rev-vdW-DF2 run on reaction Al(Me-amd)(CH3)2* → Al(Me-amd)(CH3)* + CH3* on Al-terminated Ni2Al3(10-11), Me-amd: N,N'-dimethylacetamidinate finished: Al-C distance in the transition state (breaking bond) = 3.08 Å, magnitude of the transition state's imaginary frequency (rigid slab) = 72 cm-1, net Bader charge on the adsorbate in the transition state = -2.52 e, zero-point correction to the forward barrier = -0.03 eV
rev-vdW-DF2 run on the reaction Al(CH3)2Cl2* → Al(CH3)Cl2* + CH3* on Al-terminated D023-ZrAl3(110) (remark: the saddle is mainly another motion than the bond's breaking; further bonds break past the saddle) finished: Al-C distance in the transition state (breaking bond) = 1.96 Å, magnitude of the transition state's imaginary frequency (rigid slab) = 63 cm-1, net Bader charge on the adsorbate in the transition state = -1.01 e, zero-point correction to the forward barrier = -0.01 eV